Calculated properties

At the HSE06-D3(BJ)//r2SCAN+rVV10 level, the ligand transfer F* + SiBr(CH3)3 → Br* + SiF(CH3)3, which hands Br to a top La atom (originally bonded to 9 F) on LaF₃ (0001) surface (surface unit cell of 1.33 nm²) (remark: r2SCAN+rVV10 missed its lab check on barriers; a more strongly bound state lies off this path; includes a rearrangement after desorption) shows an overall energy barrier, desorption included (largest energy rise from any state to any later state) of 0.74 eV. At the r2SCAN+rVV10//rev-vdW-DF2 level, decomposition of adsorbed SiI₂N(CH₃)₂ to adsorbed N(CH₃)₂ and adsorbed SiI₂ on Si/Ti-terminated Ti₅Si₃(0001) (remark: not checked against measurements; run without spin, with rev-vdW-DF2's change with spin added; the program warned about an electronic state) shows a surface reaction energy ΔE, each adsorbate in its own cell of -0.23 eV. At the r2SCAN meta-GGA level, a Ga atom (bonded to 4 O at 1.81 to 1.90 Å) in amorphous Ga2O3 (defect-free, quenched sample 6) (remark: such values missed their lab check; a learned potential made the glass) shows a quadrupole interaction constant C_Q of the ⁷¹Ga nucleus of -22.0 MHz and a quadrupole asymmetry parameter η of 0.34. At the harmonic transition-state theory on RPBE//rev-vdW-DF2 level, the elementary step SiI₂(CH₃)₂* + * → SiI₂CH₃* + CH₃* on Cu(111) (remark: the path may rise further; only an estimate, as no saddle converged; further bonds break past the saddle; the reactant is unbound in this method, so this means little) shows a log₁₀ of the forward rate constant kf (s⁻¹) at 200 °C of -2.2, a log₁₀ of the forward rate constant kf (s⁻¹) at 300 °C of 0.6 and a log₁₀ of the forward rate constant kf (s⁻¹) at 400 °C of 2.6.